Calculations on the point defect Au_{Si} in hexagonal Pd2Si (palladium silicide) (space group No. 189) (most favorable crystallographically distinct site) with r²SCAN yield a Bader charge on Au of -0.29 e, a local magnetic moment on Au of 0 μ_B, a relaxation volume of 9.1 Å3, a d_min(Au-Pd) of 2.63 Å and a d_min(Au-Si) of 3.21 Å.
Calculations on one extra Au atom in 7% F fluorosilicate glass (SiOF) (total cell charge +1, mean over cells of the lowest-energy site) with r²SCAN (remark: the glass is a bond-switching model) yield a Bader charge of Au of 0.57 e and a M_tot of 0.0 μ_B.